compound & space group & theory & calculated minimum direct band gap [eV] \\
\hline
Ge$_3$Si$_3$N$_8$ & No. 6 & GGA-PBEsol & 3.331 \\